Simulation summary

rev-vdW-DF2 predicts that SiC (P-6m2) has a lowest optical phonon at the zone centre (negative if imaginary) of 66.12 cm⁻¹.